bare monoclinic HfO2(001), C atom (in C2H5O; bonded to 2 H, O and C) of reacted Si(OEt)4 (split into C6H15O3Si (on Hf and O) and C2H5O (on Hf)), coverage 0.95 per nm²
functional: r2SCAN on r2SCAN+rVV10 geometries
remark: the surface is metastable, as it has a lower form; other products may be lower
ground-state Bader charge of C: 0.50 e
Bader atomic charge q(C) in the core-hole final state, hole charge counted: -0.59 e
Bader electron gain ΔN of the adsorbate in response to core ionization (overestimates the transferred charge): 0.18

Ru(0001) with one fcc-bound H atom per top-layer Ru atom, C atom (bonded to 3 H and N; one of 6 alike) of intact adsorbed Al(NMe2)3, θ = 0.99 nm⁻²
functional: r2SCAN on r2SCAN+rVV10 geometries
remark: a bond of the surface opens
ground-state Bader charge of C: 0.29 e
Bader atomic charge q(C) in the core-hole final state, hole charge counted: -0.79 e
Bader electron gain ΔN of the adsorbate in response to core ionization (overestimates the transferred charge): 0.48
initial-state C 1s CLS range over like atoms (max − min): 0.51 eV